Simulation summary

Within WC, NbCrMo4 [Cmmm] is found to have a mean density of states in a window of roughly ±0.2 eV centred on E_F of 0.585 states/eV per atom.
Ti2Ru8Zn3InGa2 [I4/mmm] was studied in r2SCAN, where its mass density equals 9.985 g/cm^3, its average nearest-neighbor distance equals 2.607 Å, its unit-cell parameter a equals 6.075 Å, its c-axis lattice parameter equals 12.21 Å and its ⟨d⟩ from the Ru site to its 14 NNs equals 2.810 Å.